| crystal | space group | functional | direct-transition absorption onset at α = 1 × 10⁴ cm⁻¹ [eV] | calculated E_onset − Eg [eV] | direct-transition absorption onset at α = 10 × 10⁴ cm⁻¹ [eV] | α_dir(589 nm) [per μm] | ideal solar cell efficiency for a 0.5 μm thick absorber with direct absorption only [%] |
|---|---|---|---|---|---|---|---|
| SnPb3Br6Cl2 | C2/m | r2SCAN+rVV10 shifted to the HSE06 gap | 3.00 | 0.22 | 3.44 | 0.00 | 4.1 |
| AuCdRbS2 | Pcca | r2SCAN+rVV10 shifted to the HSE06 gap | 3.66 | 0.69 | 3.94 | 0.00 | 0.6 |
| Eu2(CN2)Br2 | C2/m | r2SCAN shifted to the HSE06 gap | 3.28 | 0.20 | 3.36 | 0.00 | 2.3 |
| Fr2VOF4·H2O | C2/c | r2SCAN+U shifted to the HSE06 gap | 6.80 | 2.66 | 6.85 | 0.00 | 0.0 |